In0.5625Ga0.4375As/Al0.875Ga0.125As0.375Sb0.625 on InAs(001) by HSE06 + SOC => conduction band offset ΔEc (positive if lower in In0.5625Ga0.4375As) 1.076 eV, valence band offset ΔEv (positive if lower in Al0.875Ga0.125As0.375Sb0.625) 0.053 eV, calculated bandgap of In0.5625Ga0.4375As 0.208 eV, calculated bandgap of Al0.875Ga0.125As0.375Sb0.625 1.337 eV
In0.625Al0.375As/InP on InP(001) by HSE06 + SOC => conduction band offset ΔEc (positive if lower in In0.625Al0.375As) -0.047 eV, valence band offset ΔEv (positive if lower in InP) 0.282 eV, calculated bandgap of In0.625Al0.375As 1.149 eV, calculated bandgap of InP 1.384 eV
Al0.25Ga0.75As0.4375P0.5625/GaAs0.1875P0.8125 on Al0.8125Ga0.1875P(001) by HSE06 + SOC => conduction band offset ΔEc (positive if lower in Al0.25Ga0.75As0.4375P0.5625) 0.131 eV, valence band offset ΔEv (positive if lower in GaAs0.1875P0.8125) 0.046 eV, calculated bandgap of Al0.25Ga0.75As0.4375P0.5625 1.913 eV, calculated bandgap of GaAs0.1875P0.8125 2.090 eV
junction between In0.125Al0.25Ga0.625P and AlAs (substrate: GaAs(110)) by HSE06 + SOC => conduction band offset ΔEc (positive if lower in In0.125Al0.25Ga0.625P) -0.102 eV, valence band offset ΔEv (positive if lower in AlAs) 0.056 eV, calculated bandgap of In0.125Al0.25Ga0.625P 2.015 eV, calculated bandgap of AlAs 1.969 eV